1. CuPt-ordered Ga2AsSb, (11-20) surface plane, 6.4 Å thin film: PBE EA 4.61 eV
2. Pb5S4Te (space group R-3m), (11-20) surface plane, 8.6 Å thin film: optB86b-vdW (remark: doubtful: it includes the strain energy of another functional's geometry) γ_surf 0.48 J/m²
3. LiPd2Tl (space group I4/mmm), In substitutional on Tl, site fraction 1/8: MACE-MPA-0 (machine-learned potential) ΔE_sub -0.81 eV
4. AlSb (space group I-4m2), (100) surface plane, 13.7 Å thin film: PW91 (remark: doubtful: it includes the strain energy of another functional's geometry) γ_surf 0.44 J/m²
5. ScGe2SbSe5 (space group P3m1): vdW-DF-C09 (remark: doubtful: it includes the strain energy of another functional's geometry) enthalpy of formation -0.71 eV/atom
6. ScBiSb2Te6 (space group Cm), sheet, layer count 2: r2SCAN+rVV10 m_h* (harmonic average over directions) 0.858 m_0
7. Pb2SSe (space group P4mm), Sn substitutional on Pb (next to 2 S and 4 Se), site fraction 1/16: PBEsol ΔE_sub 0.19 eV
8. Al4GeO8 (space group C2/m), (001) surface plane, 7.6 Å thin film: PBE γ_surf 1.28 J/m²
9. Co2ZrSi2 (space group I4/mmm): vdW-DF-cx calculated E_g 0.00 eV
10. GeSi5N8 (space group Pm), neutral N vacancy (site 6 of 8), 28-atom cell: PBEsol average displacement of first-nearest-neighbor atoms away from the defect site -0.051 angstrom, maximum host-atom displacement Δr_max 0.077 angstrom
11. pyrite-type IrS2, Fe substitutional on Ir, site fraction 1/8: MACE-MPA-0 (machine-learned potential) ΔE_sub -0.42 eV
12. Sc2Pb4NbBiO12 (space group Pmm2): LDA (remark: doubtful: it includes the strain energy of another functional's geometry) formation energy referenced to the Amm2 phases of ScPb2NbO6 and ScPb2BiO6 0.501 meV per atom
13. Zr2GeSiO8 (space group I-4), neutral O vacancy (next to 1 Ge), 24-atom supercell: PBE maximum host-atom displacement Δr_max 0.343 angstrom
14. Li5TiP3 (space group P-1), neutral Li on the Ti site, 36 atoms per supercell, pure elements as reference: PBE (remark: doubtful: it includes the strain energy of another functional's geometry) E_f 3.40 eV
15. SnO2, (100) film, with a thickness of about 11 Å: HSE06 VBM depth below vacuum 8.27 eV
16. NbVO5 (space group Cm), (010) surface, 3.7 Å film: r2SCAN+rVV10 calculated minimum vertical band gap 2.681 eV
17. rock-salt ZnO (space group Fm-3m), (001) surface, 19.2 Å film: vdW-DF-cx EA 3.90 eV [observed: ZnO (wurtzite, P63mc): electron affinity = 4.35 eV]
18. Cd4ZnTe5 (space group Imm2), (100) surface plane, 4.6 Å thin film: PBE EA 3.40 eV
19. BiSbSe3 (space group R3m), sheet, 1L nanosheet: PET-OMat-S+D3(BJ) (machine-learned potential) cleavage energy 0.37 J/m²
20. NiB (space group Cmcm), (001) surface plane, 5.9 Å thin film: LDA near-Fermi-level density of states (DOS, window half-width ≈ 0.2 eV) 0.312 states/eV per atom
21. Sn2Ge2TeSe7, sheet: r2SCAN+D3(BJ) (remark: doubtful: it includes the strain energy of another functional's geometry) alloy formation energy referenced to the corresponding SnGeSe4 and SnGeTe4 sheets 16.50 meV per atom
22. SD-Li2PNO2, Sn substitutional on P, site fraction 1/6: PBEsol a 9.184 angstrom, b lattice parameter 5.455 angstrom, lattice constant c 4.833 angstrom, avg. dopant–NN distance (4 neighbors) 1.973 angstrom, volume change per atom 5.608 %
23. MnTiO3 (space group R3c), neutral Ti vacancy, 40 atoms per supercell, pure elements as reference: PBE E_f 5.66 eV
24. LuInAl2O6 (space group R3): r2SCAN volume 10.1 Å^3/atom